Calculated properties

formula; space group; case; method; remark; result
MoIr3Si5; P3m1, #156; -; PBEsol; -; E_form -0.49 eV atom⁻¹
Ni2CoGaO6; R3, #146; biaxial ε∥ = +3%, (0001) plane; HSE06; -; largest on-site spin moment 1.641 μ_B
magnesium hexafluorogermanate; P-31c, #163; -; SCAN; doubtful; hole conductivity effective mass (directional harmonic mean) 7.336 m₀
MnRu2Co3; C2/m, #12; fixed MnFe2Co3 cell; HISS; -; magnetization M 2.02 Bohr magnetons per atom
Mn2AlPt; P4/mmm, #123; -; PBEsol; not the ground state; magnetization M 1.25 Bohr magnetons per atom
Na2WBr6; Fm-3m; -; BEEF-vdW; -; E_form -0.94 eV atom⁻¹
PdTe2; P-3m1; +0.75% shear strain between [0001] and [1-100]; r2SCAN; doubtful; average Fermi velocity 6.247 10⁵ m/s
AuAgPd6In4; P3m1; -; r2SCAN; -; "calculated density 11.30 g/cm³; mean nearest-neighbour (NN) spacing 2.739 Å; lattice parameter a 4.553 Å; lattice parameter c 11.48 Å; d_avg (Pd site to first-shell neighbours) 2.956 Å"
AlB2N2As; P3m1, #156; -; PBEsol; -; "R(589 nm) 22.01 %; real refractive index (589 nm) 2.764; optical constant k at λ = 589 nm 0.100; real refractive index (193 nm) 3.237; optical constant k at λ = 193 nm 1.647"
V3Fe4Ga; Pmmm, #47; -; rVV10; -; minimum optical phonon frequency ω_min at the Γ point (imaginary modes negative) 118.3 cm^-1
Fe4CoPt3; P4/mmm, #123; fixed Fe4CoNi3 cell; BEEF-vdW; -; theoretical energy band gap 0.00 eV
Na2Li2SeTe; P4mm, #99; -; HSE06; -; "calculated density 3.295 g/cm³; mean nearest-neighbour (NN) spacing 2.779 Å; lattice parameter a 4.360 Å; lattice parameter c 7.064 Å; d_avg (Na site to first-shell neighbours) 3.351 Å"
Cd3Zn3S2Se4; P3m1, #156; -; r2SCAN; -; "Hill shear modulus 21.03 GPa; VRH-averaged elastic modulus E 56.56 GPa; second-order elastic constant C11 88.39 GPa; second-order elastic constant C12 46.92 GPa; second-order elastic constant C13 40.46 GPa"
pyrochlore-type indium disilicate; -; at 10 GPa; r2SCAN; -; electron effective mass m* 0.32 m₀
Cu4Pb2SeSTe4; Cm, #8; -; r2SCAN; -; electronic DOS in a window of about ±0.4 eV centered on the Fermi energy 0.540 states/eV per atom
FeCo6Ge; P-6m2, #187; -; r2SCAN; without LO-TO splitting; highest phonon wavenumber at q = 0 (without LO–TO splitting) 288 cm^-1
Ag6SbPS6; R3, #146; -; r2SCAN; -; V/N 22.0 Å³/atom
Au3Bi; Pmmn, #59; -; HSE06; -; theoretical energy band gap 0.00 eV
Sc2RuRhCo4C2; I4/mmm, #139; -; PBEsol+DMFT; -; "highest long-lived on-site d-electron moment in the paramagnetic (PM) phase 0.342 μ_B; largest equal-time local magnetic moment of any d shell 1.484 μ_B; ratio of the quasiparticle effective mass to the band mass 1.741"
CrRuFeGa; F-43m, #216; fixed CrRuFeAl cell; r2SCAN; -; magnetization M 0.78 Bohr magnetons per atom
MgTa5O12; C2; -; PBEsol; -; V/N 13.1 Å³/atom
Rh3Ni3Ru2Al8; P4mm; -; MN15-L; -; electronic DOS in a window of about ±0.4 eV centered on the Fermi energy 0.285 states/eV per atom
Nb3Ru5Cu4; Pmmm, #47; -; HSE06; -; theoretical energy band gap 0.00 eV
IrCo6Pt5; Cmmm, #65; -; r2SCAN; -; "calculated density 15.81 g/cm³; mean nearest-neighbour (NN) spacing 2.614 Å; lattice parameter a 3.841 Å; lattice parameter b 11.24 Å; lattice parameter c 7.401 Å; average Pt-site bond length (12 nearest neighbors) 2.664 Å"